Computed values

At the HSE12s level, LiCoIrSi (space group F-43m) (1/1 superlattice) shows a calculated band gap of 0.00 eV.

According to r2SCAN meta-GGA, YZrCoNiAl (space group Pmm2) (1 + 1 superlattice) has an average volume per atom of 17.1 Å³ per atom.

According to PET-OMat-S (machine-learned potential), Sc4SbAsS2 (space group R-3m) (1/1 superlattice) has an average volume per atom of 20.3 Å³ per atom.

According to r2SCAN+rVV10, TiNiPt2AlGa (space group Pmm2) (2 + 2 superlattice) (remark: doubtful: it includes the strain energy of another functional's geometry) has an enthalpy of formation of -0.70 eV per atom.

According to MACE-MPA-0 (machine-learned potential), ScCoBC (space group Pmm2) (2/2 superlattice) has an average volume per atom of 11.0 Å³ per atom.

According to r2SCAN meta-GGA, Ag5Pd5Sn2 (space group Pmmm) (1 + 1 superlattice) (remark: doubtful) has a refractive index at 589 nm of 1.878.

At the PET-OMat-S (machine-learned potential) level, Hf2NiCu3AlGa (space group P3m1) (1/1 superlattice) shows an average volume per atom of 15.0 Å³ per atom.

At the DFT (PBEsol) level, EuLiTeH (space group P4/nmm) shows a net spin moment of 1.75 Bohr magnetons per atom.

According to HSE06 hybrid DFT, ordered Rb0.5K0.5HSO3 (space group P-1) (2/2 superlattice) has a mean separation ⟨d⟩ between rubidium and its 8 closest neighbors of 3.037 Å.

According to PET-OMat-S (machine-learned potential), FeCoZnSi (space group Pmma) (2 + 2 superlattice) has an average volume per atom of 11.3 Å³ per atom.

According to r2SCAN meta-GGA, ordered Hf0.5Zr0.5CuSn0.5Si0.5P (space group Pmm2) (1/1 superlattice) has an average volume per atom of 16.2 Å³ per atom.

According to r2SCAN meta-GGA, Ti4CrWGa4 (space group P4/m) has a DOS near E_F (about ±0.4 eV) of 0.571 states/eV per atom, a spin polarization near the Fermi level of -16.48 % and a highest spin magnetic moment among all atomic sites of 3.511 μB.